Calculated properties

TaAs (I41md) by RPBE on rescaled r2SCAN geometries (remark: not checked against measurements) → bulk ballistic conductance per area at 300 K (along [1-10]) 0.0436 ×10¹⁵ S/m²